[LAK on r2SCAN geometries] InAlP2 (P-4m2) with C on 3.12% of the In sites (3.4×10²⁰ cm⁻³), ordered alloy, periodic array of neutral dopants, at the undoped r2SCAN lattice, site symmetry m, no spin-orbit coupling (remark: not checked against measurements; another form is close in energy, and other methods may prefer it): calculated band center of the minority-spin C p states within the gap relative to E_VBM = 1.61 eV, calculated minority-spin C p gap-level bottom above the VBM = 1.52 eV, calculated top of the minority-spin C p level in the gap above the valence band edge = 1.64 eV, filling of the minority-spin carbon p level in the gap = 0.0 %, minority-spin C p gap-level weight on C = 37 %